DFT results

Within PBEsol+D3(BJ), a HgSnS(010) slab [P2₁/m, monoclinic] (9.9 Å thick) (remark: doubtful: it includes the strain energy of another functional's geometry) is found to have a surface energy per unit area of 0.64 J m-2.
Neutral Hᵢ in FeNi₇ [I4/mmm, tetragonal] (32 atoms per supercell) was studied in PBEsol+DMFT, where its max. long-lived d moment (PM state) equals 2.489 Bohr magnetons and its maximum short-time (τ = 0) d-shell moment equals 2.728 Bohr magnetons.
Within PET-OMat-S (machine-learned potential), the (100) surface of VNi2Ga [I4/mmm] (5.9 Å film) is found to have a surface energy per unit area of 1.76 J m-2.
C_N (site 2 of 8) in ordered Hf₀.₂₅Zr₀.₁₂₅Ti₀.₆₂₅N [R3m, rhombohedral] (4.17% C doping) was studied in PBEsol, where its density of states within about 0.4 eV of the Fermi energy equals 0.368 states/eV per atom.
Neutral V_Ge (site 11 of 15) in Ge₁₅C [P1, triclinic] (32 atoms per supercell) was studied in r²SCAN, where its density of states within about 0.4 eV of the Fermi energy equals 0.167 states/eV per atom.
Neutral V_Se in ordered WS₁.₅Se₀.₅ [Imm2, orthorhombic] (24 atoms per supercell) was studied in GFN1-xTB (tight binding) (remark: doubtful: it relaxed to a cell whose proportions differ from the given one's by over 8%), where its theoretical width of the largest electronic gap close to E_F equals 0.308 eV and its theoretical gap between the highest occupied and lowest unoccupied levels equals 0.308 eV.
Within vdW-DF3-opt2, a pyrite-type platinum dioxide(001) slab (7.4 Å thick) (remark: doubtful: it includes the strain energy of another functional's geometry) is found to have a surface energy per unit area of 1.76 J m-2.
Within r²SCAN, Sn substituting for Zn (site 4 of 7) in MgZn7O8 [R3m] (1 in 21) is found to have a lattice parameter along the a axis of 3.235 Å, a cell length c of 63.72 Å, an average bond length at the dopant site (4 nearest neighbors) of 2.202 Å and a per-atom volume change ΔV/V_0 of 1.990 %.
Within LDA, a HgBiAs(112̄0) slab [P3m1, trigonal] (8.2 Å thick) is found to have an ionization potential of 4.74 eV.
Within r²SCAN, neutral V_S (site 5 of 6) in Cd₂Zn₅S₆Te [R3m, rhombohedral] (42 atoms per supercell) is found to have an average outward movement of the atoms coordinating the defect site of -0.170 Å and a max. displacement of host atoms of 0.919 Å.
a La₃CoGa₃Sn₂(101̄0) slab [P6̄2m, hexagonal] (6.4 Å thick) was studied in r²SCAN, where its average nearest-neighbor distance ⟨d_NN⟩ equals 2.712 Å, its slab thickness d between the centres of the outermost atoms equals 4.724 Å and its shortest interatomic distance equals 2.515 Å.
Within HSE06, a Pd₂P(111) slab [Fm3̄m, cubic] (13.0 Å thick) (remark: doubtful: it includes the strain energy of another functional's geometry) is found to have a surface energy per unit area of 0.62 J m-2.